First-principles data

According to DFT (PBEsol), Mo4Mn5CrFe2 [C2/m] has a bulk modulus of 304 GPa.